Simulation summary

formula; symmetry; theory; result
Ag₃SbO₄; C222₁, #20; HSE06; theoretical smallest direct gap 1.36 eV
Sc₂SbS; Pnma, #62; Eliashberg theory (on r2SCAN's linear response, with PBEsol's spin-orbit correction); "electronic heat capacity coefficient calculated with r2SCAN, after any correction for spin-orbit interaction 3.91 mJ/(mol K²); superconducting transition temperature from anisotropic Eliashberg theory in r2SCAN, including any correction for spin-orbit coupling 0.0 K; λe-ph 0.18; superconducting critical temperature Tc (isotropic Migdal–Eliashberg, r2SCAN, with any spin–orbit coupling correction) 0.0 K; λ⟨ω²⟩ (r2SCAN, with any SOC correction) 111 meV²; Allen–Dynes logarithmic average frequency 22.1 meV"